Simulation summary

Compound, Space group, System, Functional, Result
CuPt-ordered In2AsSb, R3m, at 4 GPa, r2SCAN, mean atomic volume 30 Å³ per atom
hexagonal WV3S4Te4, P-6m2, -, LDA, net spin moment 0.1 μ_B/atom
C5H16N2O10P2, P-1, at 1 GPa, HSE06+D3(BJ), computed band gap E_g 5.7 eV
tetragonal K2MnCl4Br2, I4/mmm, -, N12, mean atomic volume 27 Å³ per atom